[r2SCAN meta-GGA] K5Te3 (space group P-1), P substituting for Te (10-fold site), 1 in 12 (remark: doubtful: the moment doesn't fit the electron count, so bands are partly filled on this k-mesh): total spin magnetic moment of the cell = 2 Bohr magnetons, largest on-site spin moment = 1.293 Bohr magnetons
[HSE06 hybrid DFT] SnPtS2Se2 (space group P3m1), P substituting for Se (site 1 of 2), 1 in 8 (remark: doubtful): total spin magnetic moment of the cell = 1 Bohr magnetons